Computed values

[HSE06 ΔSCF on r²SCAN+rVV10 geometries] α-cristobalite SiO₂(101) surface with 4.9 OCH₃ groups per nm², surface O atom (bonded to Si, and to Si of the adsorbate; 0.8 Å below the adsorbate-free surface's top heavy atom) beside reacted SiMe3(NMe2) (split into C3H9Si (on O) and C3H9N (with CH3 from the slab, with no bond to the surface)), θ = 0.61 nm⁻² (remark: its lab check passed, but had no case like this; other products may be lower): O 1s core ionization energy (relative to the vacuum level of the surface with no adsorbate, calibrated using one experimental peak) = 536.41 eV, O 1s binding energy shift relative to the substrate peak = -0.39 eV